Simulation summary

With r2SCAN+rVV10//rev-vdW-DF2, we obtain for the surface reaction HCOOH(ads) → COOH(ads) + H(ads) on Cp-covered Rh(111) (1.3 Cp nm⁻²) (surface cell area 1.57 nm²) (remark: the same calculation in rev-vdW-DF2 missed its lab check on clean surfaces' barriers; the slab's lower magnetic state isn't used) an energy barrier for the surface reaction from the adsorbed initial state of 0.25 eV and an activation barrier for the back reaction starting from separately adsorbed products of 1.14 eV.

Calculations on an adsorbed Sb monomer at a type-B step (triangular microfacet) on Cu(111) with RPBE (remark: the same calculation in r2SCAN+rVV10 missed its lab check on barriers) yield a diffusion barrier for hops on the terrace above the step of 0.030 eV, a hop barrier for an adatom attached at the step's foot, moving along the step of 0.344 eV, an activation energy for hopping down over the step edge, starting at the upper edge of 0.622 eV, an EES (hopping), descent saddle relative to terrace saddle of 0.516 eV, an interlayer diffusion barrier by the exchange (push-out) mechanism, from the upper step edge of 0.019 eV and an Ehrlich-Schwoebel (ES) barrier, exchange mechanism, as descent saddle minus terrace saddle of -0.087 eV.

Calculations on H bound to the Si vacancy in CoSi2 (Fm-3m) (H coordinated by 1 Si and 2 Co) with r2SCAN meta-GGA (remark: not checked against measurements) yield a ZPE-uncorrected E_bind(H_i–vacancy) with attraction taken as positive of 0.92 eV and a binding energy Eb between the vacancy and the H interstitial (zero-point vibrations included, positive if binding is favourable) of 0.96 eV.

Calculations on the reaction Ir(EtCp)(cod)* → Ir(cyclo[CCH2CH2CHCHCH2CH2CH])(EtCp)* + H* on Ir(111) precovered with 3.7 CO per nm² (1.61 nm² cell, cod: 1,5-cyclooctadiene) with optB88-vdW//rev-vdW-DF2 (remark: the same calculation in rev-vdW-DF2 missed its lab check on clean surfaces' barriers; any barrier to entering the layer is left out) yield a transition-state energy referenced to the vapor-phase reactant of -1.03 eV.

With optB88-vdW//rev-vdW-DF2, we obtain for the reaction Co(Me-amd)2* → Co(CH3NC(CH3)NCH2)(Me-amd)* + H* on Co/Si-terminated CoSi(100) precovered with 5.1 CH3 per nm² (1.56 nm² cell, Me-amd: N,N'-dimethylacetamidinate) (remark: the same calculation in rev-vdW-DF2 missed its lab check on clean surfaces' barriers; the clean surface was searched harder than the layer; it binds differently on the clean surface) a ΔΔE_TS (covered − clean, each vs. gas phase) of 1.95 eV.

Calculations on Ba-substituted Ruddlesden-Popper Sr4Ti3O10 (4 Ba on Sr sites per 2 f.u.) (lowest arrangement found, stress-free, space group Fmm2, the ideal Ruddlesden-Popper cell's axes a ≤ b) with DFT (PBEsol) (remark: not checked against measurements) yield an a-axis length of 3.946 Å, a lattice parameter b of 3.946 Å, a lattice parameter c of 28.289 Å, a Vf.u. of 220.29 Å3 and a ⟨B–X–B⟩ angle (B = octahedral cation, X = bridging anion) of 177.1 °.

Calculations on S on the O site paired with Lu on the Hf site in monoclinic HfO2 (P21/c) (charge -1, on the O site with 3 Hf at 2.04 to 2.14 Å, atom: Lu with 6 O at 2.14 to 2.33 Å and 1 S at 2.63 Å, part of the defect) with PBEsol ΔSCF on r2SCAN geometries (remark: such values missed their lab check, which had only other elements) yield a ΔEB(Lu 4d) relative to Lu_Hf (q = -1) of 0.11 eV.

Calculations on an In atom (neighbours O at 2.08, 2.13 and 2.14 Å; nearest metal Zn at 2.78 Å; 2.48 Å from the defect) with the most spin in its sphere at an O vacancy holding one H (charge 0; as H on metal; the missing O was bonded to 1 In and 2 Zn; nearest metals Zn at 1.6 Å, In at 2.1 Å, In at 2.5 Å, Ga at 3.0 Å and Zn at 3.0 Å) in amorphous indium gallium zinc oxide with an atomic ratio of In:Ga:Zn = 1:1:4 with LAK on r2SCAN geometries (remark: a learned potential made the glass; this form is never the stable one in HSE06) yield a s-orbital spin population in the atom's PAW sphere of 0.230 electrons, a l = 1 projected spin population in the atom's PAW augmentation sphere of 0.114 electrons and a spin-up minus spin-down d occupation in the atom's PAW sphere of -0.013 electrons.